rVV10+SOC gives Pt2 Se5 Te3 V2 (No. 156) (cell parameters taken from Ta₂Pt₂Se₅Te₃) (remark: doubtful: the average over energy may be far from the value at the Fermi level itself, and can even change the other way) a density of states within about 0.4 eV of the Fermi level of 0.589 states/eV per atom.